C12H8Br2N2O2 (space group P21/c); r²SCAN+rVV10; ΔEf: 0.1 eV/atom
(Br3)(AsF6) (space group P-1); r²SCAN+rVV10; electron band mass: 6.20 m0
Mo4ZnGeC2 (space group P-6m2); DFT (r2SCAN); V/N: 13 Å3/atom
Ni3Pt2Au (space group P4/mmm); DFT (r2SCAN); interband part of Im ε(ω) at a photon energy of 3 eV: 12; interband part of Im ε(ω) at a photon energy of 5 eV: 5.4
Sc3Zr13 (space group Amm2); DFT (r2SCAN); density of states at the Fermi level: 0.72 per eV per atom
Fe4Al3 (space group I4/mmm); DFT (r2SCAN); absorption cross section per unit volume of a small sphere in water from 400 to 700 nm: 15 μm²/μm³; absorption cross section per unit volume of a small sphere in water from 700 to 1350 nm: 4.2 μm²/μm³
SrLa2Se4 (space group I-42d); r²SCAN+rVV10 shifted to the HSE06 gap; n∞: 2.69; clamped-ion dielectric permittivity ε(∞): 7.23; RI at 589 nm: 2.93; birefringence Δn at long wavelengths: 0.006; birefringence at 589 nm: 0.003; photon energy hν at the 1 per micron onset of direct absorption: 2.85 eV
ScNiIrZn (space group Pmmm); DFT (r2SCAN); Vzz at the Sc nucleus: 2.69 ×10²¹ V/m²; ηQ(Sc): 0.18; abs(CQ) for Sc: 14.3 MHz; frequency of the uppermost Sc NQR line: 3.06 MHz; Vzz at the Ni nucleus: 2.91 ×10²¹ V/m²; ηQ(Ni): 0.51